Computed values

At the PBE+D3(BJ) level, KNbCl6 [F-43m] (+1.6% biaxial strain in the (001) plane) shows a lowest optical phonon frequency at Γ (imaginary shown as negative) of -32.87 cm^-1. According to r²SCAN+rVV10, In4TeSe2S [P3m1] has a lowest optical phonon frequency at Γ (imaginary shown as negative) of 18.39 cm^-1. At the rev-vdW-DF2 level, CsCl-type ruthenium aluminide (+1% biaxial strain in the (111) plane) shows a lowest optical phonon frequency at Γ (imaginary shown as negative) of 290.2 cm^-1. At the CHGNet 0.3.0 (machine-learned potential) level, a freestanding sheet of germanium selenide shows a lowest optical phonon frequency at Γ (imaginary shown as negative) of 42.66 cm^-1. According to PET-OMat-S+D3(BJ) (machine-learned potential), ordered In0.5Ga0.5S [P-3m1] (on the lattice of InGaSe2) has a lowest optical phonon frequency at Γ (imaginary shown as negative) of 15.03 cm^-1. According to DFT (LDA), BAs [Fmm2] has a lowest optical phonon frequency at Γ (imaginary shown as negative) of 175.2 cm^-1. According to GFN1-xTB (tight binding), CoNiSi4 [P4/mmm] (-2% uniaxial strain along [001]) has a lowest optical phonon frequency at Γ (imaginary shown as negative) of -55.76 cm^-1. At the MACE-MPA-0 (machine-learned potential) level, ScY2AlN4 [P4mm] shows a lowest optical phonon frequency at Γ (imaginary shown as negative) of -338.4 cm^-1. At the AM05 level, MnCo2Ge [Fm-3m] shows a lowest optical phonon frequency at Γ (imaginary shown as negative) of 226.5 cm^-1. According to PBE+D3(BJ), ZrPtS4 [P2/m] has a lowest optical phonon frequency at Γ (imaginary shown as negative) of -119.2 cm^-1. According to MACE-MPA-0 (machine-learned potential), quaternary Heusler RuFeCoSi has a lowest optical phonon frequency at Γ (imaginary shown as negative) of 210.3 cm^-1. At the DFT (LDA) level, a freestanding sheet of tantalum disulfide shows a lowest optical phonon frequency at Γ (imaginary shown as negative) of 230.4 cm^-1. According to DFT-PBEsol, lithium hexafluorophosphate [R-3] has a lowest optical phonon frequency at Γ (imaginary shown as negative) of 82.38 cm^-1, an average electronic part of the relative permittivity of 1.923, an orientationally averaged refractive index in the long-wavelength limit of 1.387 and a Δn (n_e − n_o) of 0.001. According to DFT-PBEsol, delafossite cuprous chromite (remark: not the ground state) has a lowest optical phonon frequency at Γ (imaginary shown as negative) of 140.3 cm^-1. At the DFT (LDA) level, anatase (titanium dioxide) (-3% biaxial strain in the (110) plane) shows a lowest optical phonon frequency at Γ (imaginary shown as negative) of 129.3 cm^-1. According to MACE-MPA-0 (machine-learned potential), NiCuIn4 [I422] has a lowest optical phonon frequency at Γ (imaginary shown as negative) of 72.64 cm^-1. According to DFT-PBEsol, BAl2Sb3 [I-4m2] has a lowest optical phonon frequency at Γ (imaginary shown as negative) of 52.68 cm^-1. According to DFT (r2SCAN), AlB2-type vanadium diboride has a lowest optical phonon frequency at Γ (imaginary shown as negative) of 476.6 cm^-1. At the PET-OMAD-S (machine-learned potential) level, Ba2HgH6 [I4/mmm] shows a lowest optical phonon frequency at Γ (imaginary shown as negative) of -196.8 cm^-1. According to MACE-MPA-0 (machine-learned potential), Rb2TaNbO6 [P4/mmm] has a lowest optical phonon frequency at Γ (imaginary shown as negative) of -242.6 cm^-1. According to DFT-PBE, AgCuHgI4 [P222] (+2.4% biaxial strain in the (100) plane, other dimensions held) has a lowest optical phonon frequency at Γ (imaginary shown as negative) of 26.22 cm^-1. At the DFT (r2SCAN) level, a freestanding sheet of gallium selenide (+0.5% uniaxial strain along a shortest lattice vector) shows a lowest optical phonon frequency at Γ (imaginary shown as negative) of 57.60 cm^-1. According to DFT-PBEsol, BaAlGe [P-6m2] has a lowest optical phonon frequency at Γ (imaginary shown as negative) of 48.76 cm^-1. According to DFT (r2SCAN), AlNbO4 [Pnc2] has a lowest optical phonon frequency at Γ (imaginary shown as negative) of 147.8 cm^-1.